Calculated properties

- a free-standing (011) film of 8 cation layers cut from polar orthorhombic (Pca21) ZrO2, polar axis c, with 1 × (O replaced by NH) on each face per 38 Å² cell, faces named by its polarization as cut: PBEsol on r2SCAN+rVV10 geometries (remark: not checked against measurements; the film left that phase as it relaxed, and what it became depends on the search; rough, as the bare film leaves this phase) substitution energy relative to the clean slab, per O replaced by NH, with NH3 as reactant and H2O as by-product (negative if exothermic) 1.141 eV
- polar o-phase (Pca21) Hf0.5Zr0.5O2 (011) film with 8 layers of metal ions and vacuum on both sides, polar axis c, Hf and Zr in alternate planes, at +1.5% biaxial strain, with 1 × (OH⁻ added on the positive face and H⁺ added on the negative face) per 39 Å² cell: HSE06 on r2SCAN+rVV10 geometries (remark: not checked against measurements; rough, as the bare film leaves this phase) adsorption energy ΔE_ads of H2O on the bare slab, normalized per pair of surface charges added (negative if stabilizing) -0.684 eV